First-principles data

When a Sr-on-Hf substitution adjacent to a Cu interstitial in monoclinic HfO2 (P21/c) (in the q = -1 charge state) is calculated with r²SCAN (remark: such values missed their lab check), the O 1s XPS binding energy shift from the pristine host (initial-state approximation, one atom 1.6 Å away from the defect center) is -0.34 eV, the O 1s XPS binding energy shift from the pristine host (initial-state approximation, one atom 1.7 Å away from the defect center) is -0.10 eV, the O 1s XPS binding energy shift from the pristine host (initial-state approximation, one atom 2.4 Å away from the defect center) is -0.74 eV, the O 1s XPS binding energy shift from the pristine host (initial-state approximation, one atom 2.6 Å away from the defect center) is -0.60 eV, the O 1s XPS binding energy shift from the pristine host (initial-state approximation, one atom 2.8 Å away from the defect center) is 0.18 eV and the O 1s XPS binding energy shift from the pristine host (initial-state approximation, one atom 3.1 Å away from the defect center) is -0.62 eV.
When a Ta-on-Zr substitution adjacent to a vacancy on the Zr sublattice in monoclinic ZrO2 (in the q = -3 charge state) is calculated with r²SCAN (remark: such values missed their lab check), the O 1s XPS binding energy shift from the pristine host (initial-state approximation, one atom 3.2 Å away from the defect center) is -1.07 eV, the O 1s XPS binding energy shift from the pristine host (initial-state approximation, one atom 3.3 Å away from the defect center) is -0.60 eV, the O 1s XPS binding energy shift from the pristine host (initial-state approximation, one atom 3.4 Å away from the defect center) is -0.46 eV, the O 1s XPS binding energy shift from the pristine host (initial-state approximation, one atom 3.5 Å away from the defect center) is -1.09 eV, the O 1s XPS binding energy shift from the pristine host (initial-state approximation, one atom 3.9 Å away from the defect center) is -0.40 eV and the O 1s XPS binding energy shift from the pristine host (initial-state approximation, one atom 4.0 Å away from the defect center) is -1.11 eV.